crystal  symmetry  case  method  remark  result
gaseous Hf(MeCp)2  -  name: bis(methylcyclopentadienyl)hafnium  binary-encounter-Bethe (BEB) theory on Hartree-Fock orbitals with an ωB97M-V threshold  not checked against measurements; Hartree-Fock's electronic state may differ from DFT's; a ground state's spin is unsure  total electron-impact ionization cross section at 50 eV 31.4 Å²; total electron-impact ionization cross section at 70 eV 32.6 Å²; total electron-impact ionization cross section at 100 eV 31.3 Å²; total electron-impact ionization cross section at 200 eV 24.4 Å²; total electron-impact ionization cross section at 500 eV 14.2 Å²; total electron-impact ionization cross section at 1000 eV 8.56 Å²
the reaction Mo(OH)* + H* → Mo* + H2O* on Mo/Si-terminated tetragonal MoSi2(110)  -  -  optB88-vdW//rev-vdW-DF2  the same calculation in rev-vdW-DF2 missed its lab check; the saddle is only one stage's, and another may be higher; DFT didn't follow the whole path  activation barrier from the separately adsorbed reactants 1.48 eV
gas-phase ligand exchange MoH2Cp2 + Al(CH3)3 → MoH(CH3)Cp2 + AlH(CH3)2  -  -  ωB97X-D3(BJ)  -  Mo-C distance (new bond in the first product) 2.23 Å; Mo-C Mayer bond order (new bond in the first product) 0.96; Hirshfeld charge on the Mo in the first product 0.42 e; Al-H distance (new bond in the second product) 1.59 Å; Al-H Mayer bond order (new bond in the second product) 0.94; Hirshfeld charge on the Al in the second product 0.55 e
unsupported 6-cation-layer ZrO2 (100) slab cleaved from the antipolar Pbca phase  -  Miller indices referred to a 10.1 × 5.3 × 5.1 Å cell, 3 H2O adsorbed per 27 Å² surface cell on each side  r²SCAN+rVV10  the same calculation in HSE06 missed its lab check; some molecules are loosely bound and turn easily; sensitive to the arrangement of H; the k-mesh can miss a band edge  ionisation energy (from the bulk band edge, mean of both faces) 6.49 eV
amorphous SiO2 with one OH group to six Si (modelled as Si36O75H6)  -  reaction Si-O + HF → Si-F + H-O of one molecule with one Si-O bond, at one 1.62 Å bond picked as typical, with the attacked Si bonded to 4 O, and the leaving O to 2 Si at an angle of 142° to the bond  transition-state theory on r²SCAN+rVV10  not checked against measurements; the glass is a bond-switching model; no tunnelling or back reaction  log10 of the prefactor in s⁻¹ (including the zero-point term, 900 °C) 12.7
CaNi2P2  I4/mmm, #139  r²SCAN geometry  LAK + Boltzmann transport with a constant relaxation time  the same calculation in r2SCAN missed its lab check on Hall coefficients for a constant mean free path  ordinary weak-field Hall coefficient at 295 K (negative if electron-like) (field along a) -0.480 ×10⁻¹⁰ m³/C; ordinary weak-field Hall coefficient at 295 K (negative if electron-like) (field along c) 0.387 ×10⁻¹⁰ m³/C; ordinary weak-field Hall coefficient at 295 K (negative if electron-like) (averaged over directions) -0.191 ×10⁻¹⁰ m³/C
gas-phase reaction HfMe → Hf + Me  -  -  a collision-limit estimate on ωB97M(2)//PBE0-D3(BJ)  not checked against measurements; spin-orbit coupling is treated only roughly  log10 of an upper bound on the high-pressure rate constant in s⁻¹ (200 °C) -14.1; log10 of an upper bound on the high-pressure rate constant in s⁻¹ (300 °C) -9.0; log10 of an upper bound on the high-pressure rate constant in s⁻¹ (400 °C) -5.3
Cu2O(100) with 5.6 bridging OH per nm² (a model of copper's native oxide)  -  reaction C4H10O3P* + H2 → BuPO3H2 + H* at a full inhibitor layer of butylphosphonic acid (bound by BuPO3H2 + OH* → PC4H10O3* + H2O; 5.6 per nm²), 1.43 nm² cell  r²SCAN+rVV10  this method missed its lab check on layers' densities and losses; a higher saddle may lie on the way; a lower path may exist  transition-state energy (relative to the separated reactants) 1.52 eV; largest barrier from a minimum on the path itself 0.75 eV